First-principles data

Task: estimate the HSE06 ΔSCF on r2SCAN geometries result for an In atom (neighbours O at 2.07, 2.08, 2.12, 2.17 and 2.21 Å; nearest metal In at 3.12 Å; 2.23 Å from the defect) at an O vacancy (charge +2; the missing O was bonded to 3 In; nearest metals In at 2.0 Å, In at 2.1 Å, In at 2.2 Å, In at 3.4 Å and In at 3.6 Å) in amorphous In2O3 (remark: not checked against measurements; a learned potential made the glass; without the cell's charged background, about 0.2 eV higher per unit of positive charge).
Answer: In 3d XPS binding energy shift vs. the mean over In atoms in the defect-free film 0.08 eV

Q: What does r²SCAN give for interstitial hydrogen in amorphous indium aluminum zinc oxide (In:Al:Zn = 3:1:2) (structure 1, 154 atoms per cell, EF = EC, μ = ½E(H2)) (remark: a learned potential made the glass; not checked against measurements)?
A: The lowest defect formation energy over all sites, charge state +1 is -1.16 eV and the formation energy at the most stable site in charge state -1 (hydride only at charge -1) is 0.95 eV.